{"formula": "C14 ZrAl2", "sg": "#194", "xc": "DFT (PBEsol)", "volume per atom [A^3/atom]": 17.4}
{"formula": "rock-salt TiN", "sg": "Fm-3m", "case": "(001) surface, 8.3 Å film", "xc": "LDA (VWN)", "remark": "doubtful: it includes the strain energy of another functional's geometry", "surface energy γ [J m⁻²]": 1.76}
{"formula": "tetragonal V2H", "sg": "#141", "case": "neutral interstitial nitrogen atom (N_i), supercell of 24 atoms", "xc": "AM05", "density of states within about 0.4 eV of the Fermi energy [states/eV per atom]": 0.540}
{"formula": "Cd2Be3S4Te", "sg": "Cm", "case": "Cl substituting for S (site 1 of 4), 1 in 12", "xc": "DFT (PBE)", "lattice constant a [Å]": 6.556, "unit-cell edge length b [Å]": 3.838, "unit cell dimension c [Å]": 16.63, "mean dopant–neighbour distance over the 4 closest atoms [Å]": 2.660, "relative change in volume per atom [%]": 2.421}
{"formula": "trigonal ordered PtS0.5Se0.5Te", "sg": "#156", "xc": "DFT (PBEsol)", "lattice constant a [Å]": 3.872, "unit cell dimension c [Å]": 9.697, "density [g/cm3]": 9.973, "mean nearest-neighbour distance [Å]": 2.566, "smallest interatomic separation [Å]": 2.502}
{"formula": "tetragonal ordered Sc0.5Al0.5N", "sg": "#123", "case": "(110) face, 8.6 Å thick film", "xc": "HSEsol", "calculated minimum direct band gap [eV]": 2.547}
{"formula": "monoclinic Hf4AuZn", "sg": "#12", "xc": "DFT (PBEsol)", "lattice constant a [Å]": 11.82, "unit-cell edge length b [Å]": 3.219, "unit cell dimension c [Å]": 6.397, "density [g/cm3]": 13.84, "mean nearest-neighbour distance [Å]": 2.904, "lattice angle β of the conventional cell [degrees]": 105.7}
{"formula": "trigonal Te", "case": "(0001) face, 11.9 Å thick film", "lab value": "bulk Te (hexagonal, P3121): band gap 0.32 eV (electrical conductivity)", "xc": "HSE03", "calculated band-gap energy [eV]": 0.38}